Simulation summary

OH-terminated α-cristobalite SiO$_{2}$(101) with 4.9 OH nm⁻² as single silanols, reaction O-Si(SiCl3)Cl(OH)* + H2O → O-Si(SiCl3)(OH)2* + HCl (co-reactant's ligand exchange; following O-H* + Si2Cl6 → O-Si(SiCl3)Cl2* + HCl and then O-Si(SiCl3)Cl2* + H2O → O-Si(SiCl3)Cl(OH)* + HCl; the grafted Si is bonded to one O of the surface; SiCl3 = trichlorosilyl), 1.63 nm² supercell
functional: HSE06-D3(BJ)//r2SCAN+rVV10 with a CCSD(T) cluster correction
remark: r2SCAN+rVV10 missed its lab check on barriers; a higher saddle may lie on the way; a lower path may exist
barrier height ΔE‡ referenced to the adsorbed reactant state: 1.43 eV
transition-state energy relative to the separated reactants: 0.68 eV
reverse energy barrier from the product state before desorption: 1.05 eV

bare AlSb(110), reaction Sb(CH3)3(g) → Sb(CH3)2* + CH3* (dissociative adsorption; Sb(CH3)2 goes to the Sb atom and CH3 to the Al atom) at two bonded surface atoms (bare Al and bare Sb), 1.61 nm² surface cell
functional: rev-vdW-DF2//r2SCAN+rVV10
remark: r2SCAN+rVV10 missed its lab check on barriers; a higher saddle may lie on the way
forward reaction barrier from the adsorbed state: 1.56 eV
transition-state energy relative to the separated reactants: 0.55 eV
activation energy for the back reaction: 2.04 eV

clean anatase TiO$_{2}$ (101) surface, reaction Si2Cl6 → SiCl3* + SiCl3* (dissociative adsorption; SiCl3 = trichlorosilyl), 1.16 nm² supercell
functional: r2SCAN+rVV10
remark: this method missed its lab check on barriers
barrier height ΔE‡ referenced to the adsorbed reactant state: 1.23 eV
transition-state energy relative to the separated reactants: 0.38 eV
backward energy barrier: 1.34 eV
effective barrier (largest climb from any state to a later one along the reaction path): 1.23 eV

Na$_{2}$Si$_{2}$O$_{5}$ glass, reaction Na-O + H2 → Na-H + H-O of one molecule with one Na-O bond, via the lowest-energy TS located among the bonds studied
functional: PBE0-D3(BJ) on r2SCAN+rVV10 geometries
remark: barely checked against measurements; a learned potential made the glass; probably about 0.2 eV too low, to judge by coupled cluster on molecules; the search is unsure in glasses with a metal; the attacked bond doesn't fully break
transition-state energy above the molecule's lowest state beside the bond: 1.00 eV